First-principles data

Q: What does r2SCAN+rVV10 give for P42/nmc-phase HfO₂ with 3.12% Y and 3.12% Gd cation substitution, compensated by vacancies on 1.56% of the O sites (fully relaxed, single Hf₃₀YGdO₆₃ SQS) (remark: not checked against measurements)?
A: The bulk modulus K (VRH) is 202 GPa and the shear modulus (Voigt–Reuss–Hill average) is 57 GPa.

Q: What does r²SCAN give for polar orthorhombic HfO₂ (space group Pca2_1) with 6.25% of the cations replaced by Ta and 3.12% of the anions replaced by N (fully relaxed, single Hf₃₀Ta₂O₆₂N₂ SQS) (remark: not checked against measurements)?
A: The bulk modulus K (VRH) is 220 GPa and the shear modulus (Voigt–Reuss–Hill average) is 118 GPa.

Q: What does r²SCAN give for B-doped polar orthorhombic Hf₀.₅Zr₀.₅O₂ (Pca2₁) with B on 12.5% of cation sites and charge-compensating vacancies on 3.12% of O sites (fully relaxed, single Hf₁₄Zr₁₄B₄O₆₂ SQS) (remark: not checked against measurements)?
A: The bulk modulus K (VRH) is 163 GPa and the shear modulus (Voigt–Reuss–Hill average) is 77 GPa.

Q: What does r2SCAN+rVV10 give for Cd-doped polar orthorhombic HfO₂ (Pca2₁) with Cd on 9.38% of cation sites and charge-compensating vacancies on 4.69% of O sites (fully relaxed, single Hf₂₉Cd₃O₆₁ SQS) (remark: not checked against measurements)?
A: The bulk modulus K (VRH) is 211 GPa and the shear modulus (Voigt–Reuss–Hill average) is 87 GPa.